Computed values

The (0 0 1) surface plane of orthorhombic Ba<sub>3</sub>NaO<sub>2</sub> in Pmmn was studied in r2SCAN, where its surface energy per unit area equals 0.1 J m⁻². Within r²SCAN+rVV10, the (3 0 1) surface plane of tetragonal AlSb in P4<sub>2</sub>/mnm is found to have a surface energy per unit area of 0.6 J m⁻². Within r2SCAN, the (0 1 0) surface plane of orthorhombic BeSiS<sub>3</sub> in Pmna is found to have a surface energy per unit area of 0.3 J m⁻². Within r²SCAN+rVV10, the (0 0 1) surface plane of orthorhombic CdCuRbTe<sub>2</sub> in Pnma is found to have a surface energy per unit area of 0.4 J m⁻². The (10-11) surface plane of hexagonal Hg<sub>5</sub>Ba in P6/mmm was studied in r2SCAN, where its surface energy per unit area equals 0.4 J m⁻². The (2 0 1) surface plane of cubic HfSF in P2<sub>1</sub>3 was studied in r2SCAN, where its surface energy per unit area equals 0.2 J m⁻². Within r2SCAN, the (1 1 -2) surface plane of monoclinic Ti<sub>2</sub>GaNi<sub>4</sub>Li<sub>5</sub>O<sub>12</sub> in C2 is found to have a surface energy per unit area of 1.2 J m⁻². The (1 1 0) surface plane of tetragonal SnLi<sub>3</sub>Ge<sub>2</sub> in I4<sub>1</sub>/a was studied in r²SCAN+rVV10, where its surface energy per unit area equals 0.7 J m⁻². The (1 0 -1) surface plane of monoclinic ScNi<sub>8</sub>Ca<sub>3</sub>O<sub>16</sub> in Pm was studied in r2SCAN, where its surface energy per unit area equals 1.4 J m⁻². Within r2SCAN, the (0 1 1) surface plane of orthorhombic Cu<sub>3</sub>BiPb<sub>2</sub>O<sub>7</sub> in Pmmm (remark: perhaps lowered by a distortion) is found to have a surface energy per unit area of 0.4 J m⁻². Within r2SCAN, the (1 2 1) surface plane of perovskite ScLaO<sub>3</sub> is found to have a surface energy per unit area of 1.2 J m⁻². The (2 1 1) surface plane of cubic ZnCa<sub>3</sub>O in Pm-3m was studied in r2SCAN, where its surface energy per unit area equals 0.8 J m⁻².